r²SCAN predicts that orthorhombic In2Cu2Ti3 [Cmmm] has a per-atom electron population of the occupied Ti(3d) states of 2.9, a mean energy of the filled titanium 3d states measured from the Fermi level of -1.53 eV, a per-atom electron population of the occupied Cu(3d) states of 9.7, a mean energy of the filled copper 3d states measured from the Fermi level of -3.29 eV, a per-atom electron population of the occupied In(5s) states of 1.1 and a mean energy of the filled indium 5s states measured from the Fermi level of -6.28 eV.
r2SCAN+rVV10 predicts that rhombohedral Pb2AgRbBr6 [R3] has a shortest Ag–Br bond length of 2.86 angstrom, a shortest Pb–Br bond length of 2.96 angstrom and a shortest Rb–Br bond length of 3.28 angstrom.
HSE06 gives triclinic C16H19ClFN [P-1] a calculated Eg of 5.10 eV.
r2SCAN shifted to the HSE06 gap predicts that tetragonal PuAcLi2F8 [I-4] has a n(E ⊥ c) at 589 nm of 1.51 and a nc(589 nm) of 1.53.
r²SCAN gives orthorhombic Al3Ni2La5 [Cmcm] an avg. Bader vol. (La) of 27.2 Å^3, an avg. Bader vol. (Ni) of 22.9 Å^3 and an avg. Bader vol. (Al) of 24.9 Å^3.
r²SCAN predicts that orthorhombic ZnCu2SiTe2S2 [Fmm2] has a hole effective mass along a of 0.21 m0, a hole eff. mass (b direction) of 1.4 m0 and an effective mass of holes in the c direction of 3.1 m0.
r²SCAN predicts that Ta6Nb5W [Immm] has an average Bader charge of Ta of 0.05 e, an average Bader charge of Nb of 0.14 e and an average Bader charge of W of -1.01 e.
r2SCAN+rVV10 gives InAgCs2Cl6 double perovskite [Fm-3m] an electron effective mass m* of 0.30 m0.
r²SCAN predicts that rhombohedral Al7Ni2Sr3 [R-3m] has a reflectivity at 450 nm of 50 %, a reflectivity at 550 nm of 50 %, a reflectivity at 633 nm of 53 % and a reflectivity at 650 nm of 53 %.
r2SCAN+U gives monoclinic Fe4ErBaO7 [C2] an electron effective mass m* of 12.00 m0.
HSE06 predicts that monoclinic Fe2Cs3Br8 [C2/m] has a maximum magnitude of the atomic-sphere moment μ(Fe) of 3.96 μ_B and a maximum magnitude of the atomic-sphere moment μ(Br) of 0.14 μ_B.
r²SCAN gives α-Li3BO3 a conduction-band density-of-states effective mass of 0.73 m0, a NC (300 K) of 1.6e+19 cm^-3, a splitting between the lowest and second-lowest conduction bands of 0.70 eV, a hole effective mass mh* of 4.6 m0, a hole density-of-states effective mass of 6.6 m0 and a VB effective density of states at 300 K of 4.2e+20 cm^-3.
r²SCAN gives orthorhombic Pt2MgBa2 [Immm] a principal EFG component Vzz at the Ba site of 9.08 ×10²¹ V/m², a Ba quadrupolar asymmetry parameter ηQ of 0.75, a Ba quadrupolar coupling magnitude of 51.8 MHz, a position of the highest-frequency peak in the barium NQR spectrum of 28.2 MHz, a principal EFG component Vzz at the Mg site of 2.84 ×10²¹ V/m² and a Mg quadrupolar asymmetry parameter ηQ of 0.94.
r²SCAN gives rhombohedral AgPd4Mg3 [R-3m] a formation enthalpy of -0.58 eV atom⁻¹.
r2SCAN+rVV10 predicts that tetragonal AlTlPo2 [I4/mcm] has a formation enthalpy of -0.35 eV atom⁻¹.
r²SCAN predicts that tetragonal InPt3Ca2Ge4 [P-4m2] has a volume-normalised absorption cross-section of a small spherical particle in water over 400–700 nm of 21 μm²/μm³ and a volume-normalised absorption cross-section of a small spherical particle in water over 700–1350 nm of 7.4 μm²/μm³.